DFT results

r2SCAN+D3(BJ)-ATM gives CaScCu2Ga2 (P-3m1) an electronic DOS in a window of about ±0.2 eV centered on the Fermi energy of 0.422 states/eV per atom.
GGA-PBEsol predicts that cubic CsCdCl3 (Pm-3m) has a me* of 0.24 m_e.
r2SCAN+rVV10 gives the (001) surface plane of C1 Cr1 N2 Ti2 (#71) (13.3 Å slab) a total magnetic moment per atom of 0.4 μB per atom.
HSE06 predicts that a bismuth atom occupying a zirconium lattice site in Mo2 S8 W1 Zr1 (#156) (1 of 4 replaced) (remark: doubtful: it includes the strain energy of another functional's geometry) has a ΔE_sub of 6.1 eV.
r2SCAN+rVV10 gives the (001) surface of TiCu4 (Pnma) (6.4 Å film) an electronic DOS in a window of about ±0.2 eV centered on the Fermi energy of 0.492 states/eV per atom.
r²SCAN predicts that the (10-10) surface plane of As1 Mo1 Ni1 (#189) (5.2 Å slab) has a WF of 4.2 eV.
HISS predicts that a neutral F interstitial in InGa5N5Sb (P3m1) (36-atom cell) has an electronic DOS in a window of about ±0.4 eV centered on the Fermi energy of 0.072 states/eV per atom.
MS0 predicts that the (100) surface plane of Pt1 S1 Sn1 (#29) (9.2 Å slab) (remark: doubtful: the k-points may have missed a band edge, or a crossing of bands) has an IP of 4.7 eV.
SG4 predicts that a selenium atom occupying a nitrogen lattice site (site 1 of 7) in N7 Nb1 Ti5 Zr1 (#8) (1 of 21 replaced) has an electronic DOS in a window of about ±0.4 eV centered on the Fermi energy of 0.434 states/eV per atom.
r²SCAN predicts that an atomically thin sheet of S4 Se2 Sn1 W2 (remark: doubtful) has an electron affinity of 5.2 eV.
vdW-DF3-opt2 gives Ir4 Ni1 Ru4 (#139) an electronic DOS in a window of about ±0.2 eV centered on the Fermi energy of 0.885 states/eV per atom.
HSE06 gives Ag5 Cu1 Sb2 Sn2 (#6) a formation energy of 0.1 eV atom⁻¹.
r²SCAN gives the (110) surface of Co4Ga3Ge (P4/mmm) (8.0 Å film) an electronic DOS in a window of about ±0.2 eV centered on the Fermi energy of 0.461 states/eV per atom, a spin polarization near the Fermi level of -6.01 % and a highest spin moment of any atom of 1.183 μB.
GGA-PBEsol gives Ag1 Sb1 Sn1 (#216) a volume of 25 Å³ per atom.
r2SCAN+D3(BJ) gives a tin atom occupying a tantalum lattice site (3-fold site) in hexagonal perovskite Ba5Ta4O15 (1 of 4 replaced) a ΔE_sub of 7.4 eV.
LDA predicts that the (11-20) surface plane of Cl6 Cs1 In1 Zn1 (#149) (12.9 Å slab) has an IP of 7.5 eV.
HSE06 predicts that the (010) surface plane of Ni2 Si2 Ti1 W1 (#11) (9.0 Å slab) has a WF of 4.7 eV.
r²SCAN gives the (100) surface plane of ordered Rb0.2Na0.8I (#12) (13.4 Å slab) an IP of 6.1 eV.
HSE06 gives a platinum atom occupying a rhodium lattice site (next to 3 Ge and 8 Zn) in Ge1 Rh2 Si1 Zn4 (#187) (1 of 8 replaced) a ΔE_sub of 0.1 eV.
r²SCAN gives a neutral vacant copper site in Ag7 Cu1 (#65) (Ag-rich case, periodic cell with 32 atoms) a formation enthalpy of 0.8 eV.
HISS+SOC predicts that the (110) surface plane of Ca1 Ir2 Sn2 (#129) (8.7 Å slab) has an electronic DOS in a window of about ±0.2 eV centered on the Fermi energy of 0.365 states/eV per atom.
GGA-PBEsol gives a gallium atom occupying a germanium lattice site in Ag1 Ge2 Pd1 Sr1 (#119) (1 of 10 replaced) an electronic DOS in a window of about ±0.4 eV centered on the Fermi energy of 0.461 states/eV per atom.
LDA gives a sheet of ZnPSeS2 (C2/m) (1 layer) (remark: doubtful: it includes the strain energy of another functional's geometry) a formation energy of -0.4 eV atom⁻¹.
GGA-PBEsol predicts that Zn substituting for Al (site 2 of 2) in HgAl2S4 (I-4) (1 in 16) has a net spin magnetisation per cell of 0.971 μB and a highest spin moment of any atom of 0.082 μB.
r2SCAN+rVV10 predicts that the (110) surface of Ti2CrZn (P4/mmm) (4.3 Å film) has an electronic DOS in a window of about ±0.2 eV centered on the Fermi energy of 1.008 states/eV per atom.
HSE06 gives a thin (100)-oriented layer of Ag1 Cu1 W1 (t ≈ 11 Å, outermost Ag atoms replaced with Ru) an electronic DOS in a window of about ±0.2 eV centered on the Fermi energy of 0.472 states/eV per atom.
Experiment gives undoped PtS (P42/mmc) an optical gap of 0.8 eV (298 K). HSE06 gives a tantalum atom occupying a platinum lattice site (site 1 of 3) in platinum monosulfide (PtS) (#84) (1 of 16 replaced) a theoretical largest energy gap near the Fermi level of 0.872 eV and a theoretical gap between the highest occupied and lowest unoccupied levels of 0.000 eV.
GGA-PBEsol gives Ba1 La3 Sr4 Zn2 (#38) a volume of 39 Å³ per atom.
optB86b-vdW gives a neutral In interstitial in La3Pt2NiIn3 (P31m) (27-atom cell, from the pure elements) (remark: doubtful: it includes the strain energy of another functional's geometry) a formation enthalpy of 2.6 eV.
r²SCAN predicts that an aluminum atom occupying an iron lattice site (next to 2 Fe and 10 Pt) in Fe3 Pt5 (#10) (1 of 12 replaced) has a ΔE_sub of -1.6 eV.
LDA predicts that a potassium atom occupying a zirconium lattice site in 1T-zirconium ditelluride (1 of 9 replaced) has an electronic DOS in a window of about ±0.4 eV centered on the Fermi energy of 0.390 states/eV per atom.
r²SCAN gives the (010) surface plane of Nb1 Ta11 (#65) (7.0 Å slab) a WF of 4.9 eV.